Computed values

MoPt [#51], monocrystalline with (100) top facet, current flow in the plane of that facet and normal to [010], zero surface specularity; r2SCAN + a Boltzmann size-effect model (remark: not checked against measurements; its bulk resistivity comes from a calculation that missed its lab check); square-wire resistivity at 295 K (5 nm wide) 71.2 μΩ cm; square-wire resistivity at 295 K (10 nm wide) 52.0 μΩ cm; square-wire resistivity at 295 K (20 nm wide) 42.1 μΩ cm
Ni3Sn [#59], (011)-oriented top face, current direction [100], single-crystalline, specularity p = 0, a axis shorter than b; r2SCAN + a Boltzmann size-effect model (remark: not checked against measurements; its bulk resistivity comes from a calculation that missed its lab check); square-wire resistivity at 295 K (5 nm wide) 23.2 μΩ cm; square-wire resistivity at 295 K (10 nm wide) 15.0 μΩ cm; square-wire resistivity at 295 K (20 nm wide) 10.8 μΩ cm
LuSi (lutetium monosilicide) [#63], no grain boundaries, completely diffuse surface scattering, orientation average; PBEsol + a Boltzmann size-effect model (remark: not checked against measurements; its bulk resistivity comes from a calculation that missed its lab check); square-wire resistivity at 295 K (5 nm wide) 90.2 μΩ cm; square-wire resistivity at 295 K (10 nm wide) 59.3 μΩ cm; square-wire resistivity at 295 K (20 nm wide) 43.8 μΩ cm; square-wire resistivity at 295 K (50 nm wide) 35.0 μΩ cm
bcc molybdenum, J ∥ [100] on (001), single crystal, Fuchs-Sondheimer-type diffuse surfaces with p = 0; r2SCAN + a Boltzmann size-effect model (remark: not checked against measurements); square-wire resistivity at 295 K (5 nm wide) 18.5 μΩ cm; square-wire resistivity at 295 K (10 nm wide) 12.1 μΩ cm; square-wire resistivity at 295 K (20 nm wide) 8.72 μΩ cm
YPd2Si2 [#139], no grain boundaries, completely diffuse surface scattering, orientation average; r2SCAN + spin-orbit coupling + a Boltzmann size-effect model (remark: not checked against measurements; its bulk resistivity comes from a calculation that missed its lab check); square-wire resistivity at 295 K (5 nm wide) 42.6 μΩ cm; square-wire resistivity at 295 K (10 nm wide) 29.6 μΩ cm; square-wire resistivity at 295 K (20 nm wide) 23.1 μΩ cm; square-wire resistivity at 295 K (50 nm wide) 19.2 μΩ cm
Al5Mo [#167], J ∥ [11-20] on (0001), single crystal, Fuchs-Sondheimer-type diffuse surfaces with p = 0; r2SCAN + a Boltzmann size-effect model (remark: not checked against measurements; its bulk resistivity comes from a calculation that missed its lab check); square-wire resistivity at 295 K (5 nm wide) 69.3 μΩ cm; square-wire resistivity at 295 K (10 nm wide) 44.8 μΩ cm; square-wire resistivity at 295 K (20 nm wide) 32.3 μΩ cm
Cu2TiAl [#225], J ∥ [1-10] on (110), single crystal, Fuchs-Sondheimer-type diffuse surfaces with p = 0; r2SCAN + a Boltzmann size-effect model (remark: not checked against measurements; its bulk resistivity comes from a calculation that missed its lab check); square-wire resistivity at 295 K (5 nm wide) 40.2 μΩ cm; square-wire resistivity at 295 K (10 nm wide) 27.0 μΩ cm; square-wire resistivity at 295 K (20 nm wide) 20.7 μΩ cm
CaCu2Ge2 [I4/mmm], (001) top surface, current in that plane and perpendicular to [100], single crystal with fully diffuse surfaces; r2SCAN + a Boltzmann size-effect model (remark: not checked against measurements; its bulk resistivity comes from a calculation that missed its lab check); square-wire resistivity at 295 K (5 nm wide) 43.0 μΩ cm; square-wire resistivity at 295 K (10 nm wide) 27.0 μΩ cm; square-wire resistivity at 295 K (20 nm wide) 19.0 μΩ cm
CrB-type nickel monoboride, J ∥ [10-1] on (101), single crystal, Fuchs-Sondheimer-type diffuse surfaces with p = 0; r2SCAN + a Boltzmann size-effect model (remark: not checked against measurements; its bulk resistivity comes from a calculation that missed its lab check); square-wire resistivity at 295 K (5 nm wide) 26.9 μΩ cm; square-wire resistivity at 295 K (10 nm wide) 18.6 μΩ cm; square-wire resistivity at 295 K (20 nm wide) 14.2 μΩ cm
rock-salt ZrN [Fm-3m], (001) top surface, current in that plane and perpendicular to [110], single crystal with fully diffuse surfaces; r2SCAN + a Boltzmann size-effect model (remark: not checked against measurements; its bulk resistivity comes from a calculation that missed its lab check; the phonons aren't converged); square-wire resistivity at 295 K (5 nm wide) 27.3 μΩ cm; square-wire resistivity at 295 K (10 nm wide) 20.4 μΩ cm; square-wire resistivity at 295 K (20 nm wide) 17.1 μΩ cm
C15 ZrMo2 [Fd-3m], (110) top surface, current along [1-10], single crystal with fully diffuse surfaces; r2SCAN + a Boltzmann size-effect model (remark: not checked against measurements; its bulk resistivity comes from a calculation that missed its lab check); square-wire resistivity at 295 K (5 nm wide) 33.1 μΩ cm; square-wire resistivity at 295 K (10 nm wide) 23.3 μΩ cm; square-wire resistivity at 295 K (20 nm wide) 18.1 μΩ cm
SrCu2Ga [R-3m], (11-20) top surface, current in that plane and perpendicular to [1-10-1], single crystal with fully diffuse surfaces; r2SCAN + a Boltzmann size-effect model (remark: not checked against measurements; its bulk resistivity comes from a calculation that missed its lab check); square-wire resistivity at 295 K (5 nm wide) 60.2 μΩ cm; square-wire resistivity at 295 K (10 nm wide) 40.4 μΩ cm; square-wire resistivity at 295 K (20 nm wide) 30.9 μΩ cm
AlB2 [P6/mmm], (10-11) top surface, current in that plane and perpendicular to [-12-10], single crystal with fully diffuse surfaces; r2SCAN + a Boltzmann size-effect model (remark: not checked against measurements; its bulk resistivity comes from a calculation that missed its lab check); square-wire resistivity at 295 K (5 nm wide) 16.9 μΩ cm; square-wire resistivity at 295 K (10 nm wide) 10.7 μΩ cm; square-wire resistivity at 295 K (20 nm wide) 7.29 μΩ cm
Ni5Al3 [#65], averaged over crystal orientations, single-crystalline, specularity p = 0, a axis shorter than b; PBEsol + a Boltzmann size-effect model (remark: not checked against measurements; its bulk resistivity comes from a calculation that missed its lab check); square-wire resistivity at 295 K (5 nm wide) 40.0 μΩ cm; square-wire resistivity at 295 K (10 nm wide) 26.6 μΩ cm; square-wire resistivity at 295 K (20 nm wide) 19.9 μΩ cm; square-wire resistivity at 295 K (50 nm wide) 15.9 μΩ cm
B20 PtAl, J ∥ [100] on (001), single crystal, Fuchs-Sondheimer-type diffuse surfaces with p = 0; r2SCAN + a Boltzmann size-effect model (remark: not checked against measurements; its bulk resistivity comes from a calculation that missed its lab check; leaves out conduction by topological surface states); square-wire resistivity at 295 K (5 nm wide) 97.6 μΩ cm; square-wire resistivity at 295 K (10 nm wide) 62.1 μΩ cm; square-wire resistivity at 295 K (20 nm wide) 42.8 μΩ cm
hexagonal tantalum disilicide, J ∥ [0001] on (11-20), single crystal, Fuchs-Sondheimer-type diffuse surfaces with p = 0; r2SCAN + a Boltzmann size-effect model (remark: not checked against measurements; its bulk resistivity comes from a calculation that missed its lab check); square-wire resistivity at 295 K (5 nm wide) 40.9 μΩ cm; square-wire resistivity at 295 K (10 nm wide) 30.0 μΩ cm; square-wire resistivity at 295 K (20 nm wide) 25.0 μΩ cm
CaNiN (calcium nickel nitride) [#131], J ∥ [010] on (100), single crystal, Fuchs-Sondheimer-type diffuse surfaces with p = 0; r2SCAN + a Boltzmann size-effect model (remark: not checked against measurements; its bulk resistivity comes from a calculation that missed its lab check); square-wire resistivity at 295 K (5 nm wide) 6.80 μΩ cm; square-wire resistivity at 295 K (10 nm wide) 4.78 μΩ cm; square-wire resistivity at 295 K (20 nm wide) 3.73 μΩ cm
B2 RuGa, monocrystalline with (111) top facet, current flow in the plane of that facet and normal to [10-1], zero surface specularity; r2SCAN + a Boltzmann size-effect model (remark: not checked against measurements; its bulk resistivity comes from a calculation that missed its lab check); square-wire resistivity at 295 K (5 nm wide) 22.2 μΩ cm; square-wire resistivity at 295 K (10 nm wide) 16.0 μΩ cm; square-wire resistivity at 295 K (20 nm wide) 13.0 μΩ cm
AlB2-type niobium diboride, J ∥ [-12-10] on (10-10), single crystal, Fuchs-Sondheimer-type diffuse surfaces with p = 0; r2SCAN + a Boltzmann size-effect model (remark: not checked against measurements; its bulk resistivity comes from a calculation that missed its lab check); square-wire resistivity at 295 K (5 nm wide) 21.8 μΩ cm; square-wire resistivity at 295 K (10 nm wide) 15.7 μΩ cm; square-wire resistivity at 295 K (20 nm wide) 12.6 μΩ cm
η2-CuAl, J ∥ [01-1] on (011), single crystal, Fuchs-Sondheimer-type diffuse surfaces with p = 0; r2SCAN + a Boltzmann size-effect model (remark: not checked against measurements; its bulk resistivity comes from a calculation that missed its lab check); square-wire resistivity at 295 K (5 nm wide) 29.0 μΩ cm; square-wire resistivity at 295 K (10 nm wide) 16.6 μΩ cm; square-wire resistivity at 295 K (20 nm wide) 10.3 μΩ cm
Al8Mo3 [C2/m], (001) top surface, current along [010], single crystal with fully diffuse surfaces; r2SCAN + a Boltzmann size-effect model (remark: not checked against measurements; its bulk resistivity comes from a calculation that missed its lab check; it has a gap in HSE06, so may be no metal); square-wire resistivity at 295 K (5 nm wide) 2140 μΩ cm; square-wire resistivity at 295 K (10 nm wide) 1350 μΩ cm; square-wire resistivity at 295 K (20 nm wide) 907 μΩ cm
LaPd [#63], J ∥ [1-10] on (111), single crystal, Fuchs-Sondheimer-type diffuse surfaces with p = 0; r2SCAN + a Boltzmann size-effect model (remark: not checked against measurements; its bulk resistivity comes from a calculation that missed its lab check); square-wire resistivity at 295 K (5 nm wide) 68.0 μΩ cm; square-wire resistivity at 295 K (10 nm wide) 47.9 μΩ cm; square-wire resistivity at 295 K (20 nm wide) 38.2 μΩ cm
alpha-diplatinum silicide, no grain boundaries, completely diffuse surface scattering, orientation average; RPBE + a Boltzmann size-effect model (remark: not checked against measurements; its bulk resistivity comes from a calculation that missed its lab check); square-wire resistivity at 295 K (5 nm wide) 34.4 μΩ cm; square-wire resistivity at 295 K (10 nm wide) 19.8 μΩ cm; square-wire resistivity at 295 K (20 nm wide) 12.3 μΩ cm; square-wire resistivity at 295 K (50 nm wide) 7.70 μΩ cm
W5Si3 (pentatungsten trisilicide) [#140], monocrystalline with (101) top facet, current flow in the plane of that facet and normal to [11-1], zero surface specularity; r2SCAN + a Boltzmann size-effect model (remark: not checked against measurements; its bulk resistivity comes from a calculation that missed its lab check); square-wire resistivity at 295 K (5 nm wide) 71.9 μΩ cm; square-wire resistivity at 295 K (10 nm wide) 58.3 μΩ cm; square-wire resistivity at 295 K (20 nm wide) 51.7 μΩ cm